* gas-phase reaction MoCl5(NiPr2) → MoCl5 + NiPr2: ωB97M-V//PBE0-D3(BJ) (remark: not checked against measurements; unsure, as CCSD(T) disagrees; spin-contaminated) Gibbs energy of reaction at 298 K and 1 bar 20 kJ/mol, Gibbs energy of reaction at 500 K and 1 bar -23 kJ/mol